Computed values

r²SCAN+rVV10 predicts that PuCeRb2Se4 in #10 has a hole mass along the b-axis of 35 mₑ. r²SCAN gives SnNiOS in #2 a hole effective mass along a direction 26° from [110] of 0.55 mₑ, a hole effective mass along a direction 10° from [1−1−1] of 0.99 mₑ and a hole effective mass along a direction 16° from [01−1] of 3.8 mₑ.